compound; symmetry; functional; remark; ω_max(Γ) [1/cm]
Ni₂Pd₄Co₃In₃; P3m1; PET-OMat-S (machine-learned potential); without LO-TO splitting; 212